Simulation summary

With r²SCAN+rVV10, we obtain for MgZn2As2 [P-3m1] a net magnetic moment μ of 0.00 μ_B/atom.
Calculations on Pd$_9$Sr$_2$Sb$_3$ [C2/c, #15] with DFT-r2SCAN yield a net magnetic moment μ of 0.00 μ_B/atom.